{"compound": "Ca2Mg2Se3S", "space_group": "Amm2", "method": "SevenNet-0+D3(BJ) (machine-learned potential)", "remark": "doubtful: the cell and its end members may not have kept one structure", "energy of mixing from CaMgS2 and CaMgSe2 in the Cmcm structure [meV/atom]": 6.789}
{"compound": "Ca2Mg2SeS3", "space_group": "Amm2", "method": "r2SCAN", "remark": "doubtful: the cell and its end members may not have kept one structure", "energy of mixing from CaMgS2 and CaMgSe2 in the Cmcm structure [meV/atom]": 9.039}